Calculated properties

W(110) with adsorbed WO(CH₃)F₃; r2SCAN+rVV10//rev-vdW-DF2 (remark: the same calculation in rev-vdW-DF2 missed its lab check; some starts fell apart, so it may be short-lived); formation energy (against W(s), CH4(g), HF(g), H2O(g) and H2(g)) -4.25 eV
Ru(0001) with adsorbed CH₃C(C)C(CH₂)CH₃; rev-vdW-DF2 (remark: this method missed its lab check); formation energy (against CH4(g) and H2(g)) 3.75 eV
CH₂C(O)CHC(CH₂)O adsorbed on O-precovered Rh(111) with 6.0 O atoms per nm², 1.01 nm² of surface per periodic cell; optB88-vdW//rev-vdW-DF2 (remark: the same calculation in rev-vdW-DF2 missed its lab check on clean surfaces); formation energy (against CH4(g), H2O(g) and H2(g)) 5.22 eV; change in adsorption energy from the clean surface (positive if weaker) 0.83 eV
fluorine substituting for oxygen in amorphous indium gallium zinc oxide (In:Ga:Zn = 10:1:1), replacing O that was bonded to In at 2.11, 2.18, 2.20 and 2.44 Å, Fermi energy at the conduction band edge, with respect to ½F₂ and ½O₂; HISS (remark: a learned potential made the glass; not checked against measurements; one site in one model); formation energy (charge +1) -1.37 eV